Computed values

Formula  Symmetry  System  Method  Remark  Result
(100) Ti5N2 surface  C2/c  Ti termination above N  r2SCAN meta-GGA  -  E_vac − E_F 2.95 eV
Ag2Ti4O9  C2/m  substitutional chlorine on the oxygen site, 4i position, fractional coordinates 0.48, 0, 0.14  r2SCAN with HSE06 band edges  -  (+1/0) CTL above the VBM 2.36 eV; donor ionization energy (+1/0) 0.81 eV
delafossite CuGaO2  R-3m  Mg on Cu's site, in the growth that favours it most  r2SCAN with HSE06 band edges  further charges may be stable  defect formation enthalpy with the Fermi energy at midgap 2.63 eV
2H-MoS2  -  vacancy-selenium pair (V_Mo–Se_S)  HSE06 hybrid DFT  -  acceptor ionization energy (0/-1) 0.26 eV; (0/-1) CTL below the CBM 1.18 eV; (-1/-2) CTL above the VBM 0.79 eV; (-1/-2) CTL below the CBM 0.65 eV
wurtzite-stannite Cu2HgGeS4  -  substitutional lithium on the mercury site, growth conditions most conducive to defect formation  r2SCAN with HSE06 band edges  -  ΔE_f(q = 0) with the Fermi energy at the VBM 0.73 eV; ΔE_f(q = -1) with the Fermi energy at the VBM 0.78 eV
benitoite-type BaSi4O9  -  substitutional phosphorus on the silicon site, 6k site at (0.45, 0.03, 0.25)  HSE06 hybrid DFT  -  (+1/-1) CTL above the VBM 4.83 eV; (+1/-1) CTL below the CBM 1.35 eV
(001) La2(SO4)3 surface  C2/c  a half-occupied layer of O termination above O  r2SCAN meta-GGA  -  position of filled surface states above the valence band edge 0.14 eV; lowest empty surface level below the bottom of the conduction band 0.21 eV; half the trace of the surface stress tensor (tensile positive) 1.0 N/m
SrZn2As2  P-3m1  zinc-on-strontium antisite  r2SCAN with HSE06 band edges  further charges may be stable  ZPL position for hole capture by a center of charge -2 0.99 eV; relaxation energy for hole capture in charge state -2 0.19 eV; mean phonon energy E_ph for capture of a hole by the -2 charge state 16 meV; lower-bound estimate of the Huang–Rhys parameter S for hole trapping in charge state -2 11.8; classical activation barrier to radiationless hole capture at a centre of charge -2 0.86 eV; peak emission energy E_em for hole capture at charge -2 (if radiative) 0.80 eV